Sr₂PdCu (R3m) by r²SCAN -> volume 32.3 Å³/atom
MgAgZn (I4mm), lattice parameters set to MgRhZn values by GGA-PBEsol -> resistivity from phonons at 300 K (in the basal plane) 4.160 μΩ cm, resistivity from phonons at 300 K (along c) 5.638 μΩ cm, electron-phonon coupling constant λ 0.226, electrons' mean free path at 300 K 22.40 nm
In₂PAs (P2₁/m) by DFT-LDA -> bulk modulus 61 GPa
Fe₇NiN₂ (I4/mmm) by rev-vdW-DF2 -> net magnetic moment 1.75 μB/atom